Simulation summary

## Nb3N2 (space group R-3c)
HSE results
ΔEf: -1.12 eV per atom

## Mo6Fe6LaSr11O36 (space group P1)
r2SCAN+U results
atomic volume: 12.4 Å³/atom

## tetragonal calcium titanium oxide perovskite
r²SCAN results
D_calc: 4.04 g/cc
ΔE vs. competing phases: 18 meV per atom
cohesive energy of the solid: 6.49 eV per atom
experimental value: CaTiO3 (Pnma): density 3.98 g/cm³ (298 K)

## BeMg15B144N16 (space group R3m)
HSE results
computed band-gap energy: 2.29 eV

## TaSi (space group Cmcm)
r²SCAN results
K0: 213 GPa

## V2CuTe4 (space group Pm), (001) surface
r2SCAN+rVV10 results
surface energy: 0.52 J/m^2

## B35 SnCo, (10-13) surface, spin polarization neglected
RPBE results
work function φ: 4.33 eV

## rock-salt PbTe (space group Fm-3m)
a search for surface states (r2SCAN+rVV10) results
computed surface Eg with a semi-local functional: 0.96 eV

## In3Pt2Ba (space group P6/mmm)
r²SCAN results
ΔEf: -0.64 eV per atom

## V2CrLi3O6 (space group C2/m)
r²SCAN results
D_calc: 4.28 g/cc
ΔE vs. competing phases: 23 meV per atom
cohesive energy of the solid: 5.39 eV per atom

## chalcopyrite SnCdSb2, fluorine at an interstitial site
a hydrogen-like model (on r2SCAN+rVV10's band mass) results
remark: a hydrogen-like estimate
acceptor level position above Ev: 0.06 eV
min(ET − EV, EC − ET) for the deepest defect level: 0.06 eV

## thortveitite-type manganous pyrophosphate (space group C2/m)
r2SCAN+U results
crystal elongation from the Wulff construction: 1.303
Wulff shape flatness: 1.26
proportion of the equilibrium particle surface occupied by the dominant facet type: 66 %
weighted surface energy γ̄ (Wulff shape): 0.62 J/m^2
nanoparticle formation energy (size 5 nm): -2.396 eV per atom
particle sphericity from the Wulff construction: 0.85

## In2Y5O2 (space group Imma)
r2SCAN+rVV10 results
D_calc: 5.57 g/cc
ΔE vs. competing phases: 80 meV per atom
cohesive energy of the solid: 5.34 eV per atom
electronic density of states at the Fermi level N(EF): 0.44 per eV per atom

## AlSiCN (space group P3m1)
GGA-PBEsol results
K0: 209 GPa

## Fe2O4B warwickite (space group P21/c), (10-2) surface, on: anion, u: Fe 4
r2SCAN+U with 4 eV on Fe results
ΔE_H* (anion site): -1.69 eV

## Mo2NbO8 (space group C2/m), (110) surface
r2SCAN+rVV10 results
surface energy: 0.59 J/m^2